1. Ba₄MgHf₃O₁₁ (space group #47): r2SCAN meta-GGA net magnetic moment μ 0.00 μB per atom
2. Sc₄In₂N₃ (space group #164): r2SCAN meta-GGA net magnetic moment μ 0.00 μB per atom
3. Al₄SiS₈ (space group #216): r2SCAN+rVV10 net magnetic moment μ 0.00 μB per atom
4. Al₃₂SbN₃₁ (space group #215): r2SCAN meta-GGA net magnetic moment μ 0.00 μB per atom